Calculated properties

Calculations on Ge–O bond cleavage in GeCl₃-OGeH₃ (a cluster model of GeO₂) by HF₂⁻ in aqueous solution (1 M etchant, 3 more waters treated explicitly, associative channel) with PBE0-D3(BJ)/SMD//B3LYP-D4 (remark: this method missed its lab check; the change with temperature is unreliable; rough, as its top isn't a saddle) yield a per-bond log10 TST rate (rate in s⁻¹) for 1 M etchant at T = 80 °C of 4.9.
With ωB97M-V/C-PCM//B3LYP-D4, we obtain for the aqueous wet-etch step in which water breaks the Ge-H bond of the germanium model cluster Ge(GeH₃)(OH)₂-H (extra explicit H2O: 3, medium: pure water, mechanism: associative) (remark: this method missed its lab check; the change with temperature is unreliable; ωB97M-V's barriers for Ge and SiGe are far above those from measured etch rates) a log10 of the Eyring rate constant per bond (s⁻¹) in pure water at 80 °C of -9.9 and a log10 of the Eyring rate constant per bond (s⁻¹) in pure water at 160 °C of -7.3.